rhombohedral SiTaC2 (R-3m, No. 166) | PET-MAD-S 1.6 (machine-learned potential) (remark: without LO-TO splitting) | highest optical phonon frequency at Γ 817 cm^-1